Computed values

Within r2SCAN+rVV10, tantalum disulfide (space group P-62c) (remark: the magnetic order is undecided) is found to have a maximum magnetic moment on an individual atom of 0.33 Bohr magnetons, a spontaneous magnetization of 0.00 T, a magnitude of the spin polarization at the Fermi level of 0.00 % and an energy change from FM to the most stable non-FM ordering of -1 meV per magnetic atom. Ba7MgIr8F48 (space group P1) was studied in r2SCAN (remark: the magnetic order is undecided), where its maximum magnetic moment on an individual atom equals 0.51 Bohr magnetons, its spontaneous magnetization equals 0.10 T and its energy change from FM to the most stable non-FM ordering equals 0.0 meV per magnetic atom. Within r2SCAN, Sr7Ru12O36(O2)2 (space group C2/m) is found to have a maximum magnetic moment on an individual atom of 1.41 Bohr magnetons, a spontaneous magnetization of 0.00 T and an energy change from FM to the most stable non-FM ordering of -200 meV per magnetic atom. Ca8PbCu7F32 (space group P1) was studied in r2SCAN+U (remark: the magnetic order is undecided), where its maximum magnetic moment on an individual atom equals 0.80 Bohr magnetons, its spontaneous magnetization equals 0.06 T and its energy change from FM to the most stable non-FM ordering equals 0.0 meV per magnetic atom. Ba16SrCu8Te7O48 (space group P4/mmm) was studied in r2SCAN+U (remark: the magnetic order is undecided), where its maximum magnetic moment on an individual atom equals 0.72 Bohr magnetons, its spontaneous magnetization equals 0.00 T, its magnitude of the spin polarization at the Fermi level equals 0.00 % and its energy change from FM to the most stable non-FM ordering equals -23 meV per magnetic atom. Within r2SCAN, Ni2Ir3Zn3 (space group Cmmm) (remark: the magnetic order is undecided) is found to have a maximum magnetic moment on an individual atom of 0.30 Bohr magnetons, a spontaneous magnetization of 0.09 T, a magnitude of the spin polarization at the Fermi level of 15 % and an energy change from FM to the most stable non-FM ordering of 2 meV per magnetic atom. CaV7O8 (space group Fm-3m) was studied in r2SCAN+U, where its maximum magnetic moment on an individual atom equals 2.23 Bohr magnetons, its spontaneous magnetization equals 0.00 T and its energy change from FM to the most stable non-FM ordering equals -268 meV per magnetic atom. Mo5Al13 (space group C2/m) was studied in r2SCAN (remark: the magnetic order is undecided), where its maximum magnetic moment on an individual atom equals 0.09 Bohr magnetons, its spontaneous magnetization equals 0.03 T, its magnitude of the spin polarization at the Fermi level equals 40 % and its energy change from FM to the most stable non-FM ordering equals 2 meV per magnetic atom. Co21PdAl17Te2 (space group R3m) was studied in r2SCAN (remark: the magnetic order is undecided), where its maximum magnetic moment on an individual atom equals 2.18 Bohr magnetons, its spontaneous magnetization equals 0.25 T, its magnitude of the spin polarization at the Fermi level equals 26 % and its energy change from FM to the most stable non-FM ordering equals 0.0 meV per magnetic atom. ZnSc3N2 (space group P63/mmc) was studied in r2SCAN, where its maximum magnetic moment on an individual atom equals 0.03 Bohr magnetons, its spontaneous magnetization equals 0.02 T and its magnitude of the spin polarization at the Fermi level equals 27 %. Sr23O22(O2)2 (space group P4/mmm) was studied in r2SCAN (remark: the magnetic order is undecided), where its maximum magnetic moment on an individual atom equals 0.27 Bohr magnetons, its spontaneous magnetization equals 0.03 T, its magnitude of the spin polarization at the Fermi level equals 100 % and its energy change from FM to the most stable non-FM ordering equals 0.0 meV per magnetic atom. Al3TiN4 (space group Pmn21) was studied in r2SCANh, where its maximum magnetic moment on an individual atom equals 0.65 Bohr magnetons, its spontaneous magnetization equals 0.00 T and its energy change from FM to the most stable non-FM ordering equals -4 meV per magnetic atom.